Simulation summary

1. 4H-SiC (P63mc), Bi on C's site, 4H polytype, hexagonal (h) C site, charge +1, no free-carrier scattering, 1e20 defects/cm³, averaged over directions: r2SCAN + T-matrix and Boltzmann transport (remark: this method missed its lab check on dopants that give free carriers) LTC at 300 K with the defect modelled solely by its mass difference ΔM 129 W m-1 K-1